{"compound": "zircon-type ZrSiO4", "system": "(100) surface plane", "method": "the study of adsorption in HSE06 (starting from r2SCAN's structures)", "adsorption energy E_ads of H2O calculated with the HSE06 hybrid functional [eV]": -0.89}
{"compound": "HfZr3N4", "space_group": "R-3m", "method": "GGA-PBEsol", "cell volume per atom [Å³/atom]": 11.7}
{"compound": "Ba2YO4", "space_group": "I4/mmm", "method": "r2SCAN meta-GGA", "magnetic moment per atom [μB per atom]": 0.14}
{"compound": "MnSI", "space_group": "Pmmn", "system": "(013) surface", "method": "r2SCAN+rVV10", "work function [eV]": 5.59}
{"compound": "MgSb4Se7", "space_group": "P-3m1", "method": "r2SCAN+rVV10", "ρ_calc [g/cc]": 5.63, "energy relative to competing phases [meV per atom]": 24, "cohesive energy [eV/atom]": 3.12}
{"compound": "YMn2Ga5", "space_group": "I4/mmm", "method": "r2SCAN meta-GGA", "largest atomic magnetic moment [Bohr magnetons]": 3.47, "magnetisation μ0M [T]": 0.00, "abs(P(EF)) [%]": 0.00, "energetic preference for ferromagnetism over the lowest-lying alternative ordering [meV per magnetic atom]": -14}
{"compound": "epsilon-Ag3Sn", "space_group": "Pmmn", "system": "(100) surface", "method": "r2SCAN meta-GGA", "specific surface energy [J m-2]": 0.71}
{"compound": "ZrZnGa2", "space_group": "P4/mmm", "method": "r2SCAN meta-GGA", "shear modulus G [GPa]": 72, "E-modulus [GPa]": 178}
{"compound": "ScInTe3", "space_group": "Cmc2_1", "method": "rev-vdW-DF2", "vacuum-level shift from one side of a freestanding layer to the other [eV]": 0.00}
{"compound": "Pt2MnSi", "space_group": "Pnma", "system": "neutral vacancy on the Mn sublattice", "method": "r2SCAN meta-GGA", "M_tot(with vacancy) − M_tot(pristine) [Bohr magnetons]": -4.5}
{"compound": "stannite-type Cu2CdGeTe4", "method": "r2SCAN meta-GGA", "formation energy per atom [eV/atom]": -0.23}
{"compound": "ordered Mg0.25Zn0.75O", "space_group": "Cm", "method": "the study of doping limits (r2SCAN, against HSE06's band edges)", "n-type doping limit (E_CBM − EF) [eV]": -1.53, "p-type Fermi-level pinning energy above the valence-band maximum [eV]": 0.25, "min(n-type doping limit below CBM, p-type doping limit above VBM) [eV]": -1.53}
{"compound": "Ba2AgO3", "space_group": "Cmcm", "method": "r2SCAN meta-GGA", "shear modulus G [GPa]": 36, "E-modulus [GPa]": 94}
{"compound": "LaCuCdP2", "space_group": "P3m1", "method": "r2SCAN meta-GGA", "shear modulus G [GPa]": 31, "E-modulus [GPa]": 82}
{"compound": "ZnIn2SnO6", "space_group": "R3", "system": "Co on In's site", "method": "the study of a defect (r2SCAN, against HSE06's band edges)", "ΔEf of the defect at midgap under optimal growth conditions for its formation [eV]": 0.99}
{"compound": "Ca4Mn2O7", "space_group": "Cmce", "method": "r2SCAN meta-GGA", "magnetic moment per atom [μB per atom]": 0.00}